Computed values

[DFT-r2SCAN] α-quartz SiO2, Re on the Si site, energetically preferred configuration in each charge state (remark: the supercell may bias an open shell's anisotropy; not checked against measurements): lowest principal elastic dipole moment at charge 0 (positive sign: defect expands the lattice) = -0.2 eV, P2 (q = 0), elastic dipole tensor eigenvalue with P1 ≤ P2 ≤ P3 (positive for expansion) = 3.4 eV, elastic dipole tensor, max. principal value (q = 0, > 0 for expansion) = 7.3 eV
[DFT-HSE06] α-Al2O3 [R-3c], interstitial Mo, in its lowest form at each charge (remark: not checked against measurements): lowest principal elastic dipole moment at charge 0 (positive sign: defect expands the lattice) = 28.7 eV, P2 (q = 0), elastic dipole tensor eigenvalue with P1 ≤ P2 ≤ P3 (positive for expansion) = 28.7 eV, elastic dipole tensor, max. principal value (q = 0, > 0 for expansion) = 28.8 eV
[DFT-HSE06] hexagonal La2O3, complex of Si on the La site and a vacant La site, energetically preferred configuration in each charge state (remark: not checked against measurements): algebraically smallest eigenvalue of Pij, the elastic dipole tensor, in the -2 charge state with EF at the valence-band edge (positive if the crystal expands) = -10.2 eV, middle eigenvalue of the elastic dipole tensor, charge state -2, EF at the valence band maximum (positive for lattice expansion) = -4.9 eV, P1 in the -2 charge state for EF = Ev (elastic dipole principal values ordered P1 ≥ P2 ≥ P3, positive for dilatation of the crystal) = 3.2 eV
[DFT-HSE06] sinoite (Si2N2O), Sn at an interstitial site, in the lowest-lying minimum on its diffusion path (remark: not checked against measurements): algebraically smallest eigenvalue of Pij, the elastic dipole tensor, in the +2 charge state with EF at the valence-band edge (positive if the crystal expands) = 1.9 eV, middle eigenvalue of the elastic dipole tensor, charge state +2, EF at the valence band maximum (positive for lattice expansion) = 2.8 eV, P1 in the +2 charge state for EF = Ev (elastic dipole principal values ordered P1 ≥ P2 ≥ P3, positive for dilatation of the crystal) = 10.8 eV
[DFT-r2SCAN] 4H-SiC, Zn at an interstitial site, in the lowest-lying minimum on its diffusion path (remark: a rival form or path lies close; not checked against measurements): lowest principal elastic dipole moment at charge 0 (positive sign: defect expands the lattice) = 17.1 eV, P2 (q = 0), elastic dipole tensor eigenvalue with P1 ≤ P2 ≤ P3 (positive for expansion) = 18.8 eV, elastic dipole tensor, max. principal value (q = 0, > 0 for expansion) = 29.2 eV
[DFT-HSE06] ferroelectric orthorhombic HfO2, complex of interstitial O and interstitial O, energetically preferred configuration in each charge state (remark: not checked against measurements): algebraically smallest eigenvalue of Pij, the elastic dipole tensor, in the -2 charge state with EF at the valence-band edge (positive if the crystal expands) = 6.1 eV, middle eigenvalue of the elastic dipole tensor, charge state -2, EF at the valence band maximum (positive for lattice expansion) = 20.2 eV, P1 in the -2 charge state for EF = Ev (elastic dipole principal values ordered P1 ≥ P2 ≥ P3, positive for dilatation of the crystal) = 33.4 eV
[DFT-r2SCAN] ordered Hf0.5Zr0.5O2 [No. 7], complex of a vacant O site and H at an interstitial site, ordered alloy, lowest-energy configuration for each charge state (remark: the supercell may bias an open shell's anisotropy; not checked against measurements): algebraically smallest eigenvalue of Pij, the elastic dipole tensor, in the -2 charge state with EF at the valence-band edge (positive if the crystal expands) = -4.4 eV, middle eigenvalue of the elastic dipole tensor, charge state -2, EF at the valence band maximum (positive for lattice expansion) = 2.0 eV, P1 in the -2 charge state for EF = Ev (elastic dipole principal values ordered P1 ≥ P2 ≥ P3, positive for dilatation of the crystal) = 11.4 eV
[DFT-r2SCAN] cassiterite (SnO2), In on the Sn site, energetically preferred configuration in each charge state (remark: not checked against measurements): algebraically smallest eigenvalue of Pij, the elastic dipole tensor, in the -1 charge state with EF at the valence-band edge (positive if the crystal expands) = 3.9 eV, middle eigenvalue of the elastic dipole tensor, charge state -1, EF at the valence band maximum (positive for lattice expansion) = 6.7 eV, P1 in the -1 charge state for EF = Ev (elastic dipole principal values ordered P1 ≥ P2 ≥ P3, positive for dilatation of the crystal) = 7.9 eV
[DFT-r2SCAN] wurtzite AlN [P63mc], Zn on Al's site next to a vacancy of N, in its lowest form at each charge (remark: not checked against measurements): lowest principal elastic dipole moment at charge 0 (positive sign: defect expands the lattice) = -0.8 eV, P2 (q = 0), elastic dipole tensor eigenvalue with P1 ≤ P2 ≤ P3 (positive for expansion) = 1.2 eV, elastic dipole tensor, max. principal value (q = 0, > 0 for expansion) = 2.1 eV
[DFT-HSE06] GaN, Al at an interstitial site, in the lowest-lying minimum on its diffusion path (remark: a rival form or path lies close; not checked against measurements): algebraically smallest eigenvalue of Pij, the elastic dipole tensor, in the +1 charge state with EF at the valence-band edge (positive if the crystal expands) = 11.1 eV, middle eigenvalue of the elastic dipole tensor, charge state +1, EF at the valence band maximum (positive for lattice expansion) = 18.5 eV, P1 in the +1 charge state for EF = Ev (elastic dipole principal values ordered P1 ≥ P2 ≥ P3, positive for dilatation of the crystal) = 35.6 eV
[DFT-HSE06] InGaZnO4 [No. 10], Pt on the Ga site, ordered cation arrangement, most stable geometry at each charge q (remark: not checked against measurements): algebraically smallest eigenvalue of Pij, the elastic dipole tensor, in the -1 charge state with EF at the valence-band edge (positive if the crystal expands) = 3.4 eV, middle eigenvalue of the elastic dipole tensor, charge state -1, EF at the valence band maximum (positive for lattice expansion) = 7.7 eV, P1 in the -1 charge state for EF = Ev (elastic dipole principal values ordered P1 ≥ P2 ≥ P3, positive for dilatation of the crystal) = 18.3 eV
[DD-r2SCAN] β-Si3N4, complex of H at an interstitial site and H at an interstitial site, energetically preferred configuration in each charge state (remark: the pair may not be bound; not checked against measurements): algebraically smallest eigenvalue of Pij, the elastic dipole tensor, in the -2 charge state with EF at the valence-band edge (positive if the crystal expands) = 5.9 eV, middle eigenvalue of the elastic dipole tensor, charge state -2, EF at the valence band maximum (positive for lattice expansion) = 13.8 eV, P1 in the -2 charge state for EF = Ev (elastic dipole principal values ordered P1 ≥ P2 ≥ P3, positive for dilatation of the crystal) = 19.3 eV
[DFT-r2SCAN] bixbyite In2O3 [No. 206], P on the In site, energetically preferred configuration in each charge state (remark: not checked against measurements): algebraically smallest eigenvalue of Pij, the elastic dipole tensor, in the +2 charge state with EF at the valence-band edge (positive if the crystal expands) = -6.2 eV, middle eigenvalue of the elastic dipole tensor, charge state +2, EF at the valence band maximum (positive for lattice expansion) = -5.2 eV, P1 in the +2 charge state for EF = Ev (elastic dipole principal values ordered P1 ≥ P2 ≥ P3, positive for dilatation of the crystal) = 2.6 eV
[DD-r2SCAN] Si, complex of B on a lattice site and Ni at an interstitial site, energetically preferred configuration in each charge state: lowest principal elastic dipole moment at charge 0 (positive sign: defect expands the lattice) = -9.9 eV, P2 (q = 0), elastic dipole tensor eigenvalue with P1 ≤ P2 ≤ P3 (positive for expansion) = -7.6 eV, elastic dipole tensor, max. principal value (q = 0, > 0 for expansion) = -6.1 eV
[DFT-r2SCAN] InP, H at an interstitial site, energetically preferred configuration in each charge state: algebraically smallest eigenvalue of Pij, the elastic dipole tensor, in the +1 charge state with EF at the valence-band edge (positive if the crystal expands) = 5.1 eV, middle eigenvalue of the elastic dipole tensor, charge state +1, EF at the valence band maximum (positive for lattice expansion) = 5.1 eV, P1 in the +1 charge state for EF = Ev (elastic dipole principal values ordered P1 ≥ P2 ≥ P3, positive for dilatation of the crystal) = 7.8 eV
[DD-r2SCAN] monoclinic ZrO2 [No. 14], complex of Cl on the O site and a vacant Zr site, energetically preferred configuration in each charge state (remark: not checked against measurements): algebraically smallest eigenvalue of Pij, the elastic dipole tensor, in the -3 charge state with EF at the valence-band edge (positive if the crystal expands) = 5.5 eV, middle eigenvalue of the elastic dipole tensor, charge state -3, EF at the valence band maximum (positive for lattice expansion) = 9.2 eV, P1 in the -3 charge state for EF = Ev (elastic dipole principal values ordered P1 ≥ P2 ≥ P3, positive for dilatation of the crystal) = 20.5 eV